Crystal & Case & Theory & Remark & Result \\
\hline
ordinary Zn–O bond in the vicinity of the interface of amorphous HfO2 on amorphous InGaZnO4 & 0.4 Å into the amorphous HfO2 from interface 1, total charge 0, reaction: among the atoms of Zn-O + HF, a step that breaks Ga-O, Ga-O, Zn-O, Zn-O, O-H, Hf-O and Hf-O and forms Zn-O, O-H and Hf-O & DFT-r2SCAN & one path at one site in one model; a more direct path may be much lower; more than one step, with one saddle converged; not checked against measurements & energy of the transition state relative to the neutral site alone and HF in the gas 0.60 eV \\
an O vacancy near the interface of amorphous SiO2 on amorphous InGaZnO4 (model 2) & 1.8 Å into the amorphous SiO2 from interface 1, total charge 0, reaction: Si-Si + HF → Si-F + H-Si & RPBE & one path at one site in one model; may include a change elsewhere in the stack; not checked against measurements & energy of the transition state relative to the neutral site alone and HF in the gas 1.37 eV; energy of the final state relative to the neutral site alone and HF in the gas -1.64 eV \\
ordinary In–O bond in the vicinity of the interface of amorphous Al2O3 on amorphous InGaZnO4 & 3.3 Å into the amorphous InGaZnO4 from interface 2, total charge 0, reaction: In-O + HF → In-F + H-O & RPBE & one path at one site in one model; more than one step, with one saddle converged; not checked against measurements & energy of the transition state relative to the neutral site alone and HF in the gas 0.78 eV \\
ordinary Al–O bond in the vicinity of the interface of amorphous Al2O3 on amorphous In3GaZn2O8 & 0.0 Å into the amorphous Al2O3 from interface 1, total charge 0, reaction: among the atoms of Al-O + HF, a step that breaks Zn-O, Zn-O, O-H, O-Al and Al-O and forms Ga-O, Zn-O, Zn-O, Zn-O, O-H and Al-O & DFT-r2SCAN & one path at one site in one model; a more direct path may be much lower; may include a change elsewhere in the stack; not checked against measurements & energy of the transition state relative to the neutral site alone and HF in the gas 0.33 eV \\